Formula, Symmetry, Functional, Result
Na3Er4MgPd24O32, "Imm2, no. 44", DFT (r2SCAN), density 8.37 g cm⁻³; ΔE vs. competing phases 24 meV/atom; D(E_F) 0.11 per eV per atom
TaNbO4, "C2/m, no. 12", hybrid DFT (HSE06), calculated min. direct gap 1.15 eV; calculated energy gap including spin-orbit interaction 0.84 eV